Simulation summary

| compound | system | theory | remark | decimal log of the backward reaction rate in 1/s at 125 °C | decimal log of the backward reaction rate in 1/s at 400 °C |
|---|---|---|---|---|---|
| a Si dangling bond (backed by one Ge, one O and one Si) near the interface of HfO2/SiO2 on Si0.5Ge0.5(001) strained to Si | 0.4 Å into the Si0.5Ge0.5 from interface 4, the lower (001) face of Si0.5Ge0.5 against SiO2, total charge 0, reaction: among the atoms of Si• + HF, a step that breaks Hf-F and forms Si-F | HISS + transition-state theory with a kT/h prefactor | one path at one site in one model; a more direct path may be much lower; the products have a lower arrangement; not checked against measurements | 0.3 | 5.7 |